Crystal  Symmetry  Case  Method  Result
CdMgSSe  Pmn2_1  (110) facet, film thickness 10.8 Å  r2SCAN  surface energy 0.4 J/m2
PtSe2Br2  C2/m  nanosheet, 3 monolayers  LDA  ionization energy 6.1 eV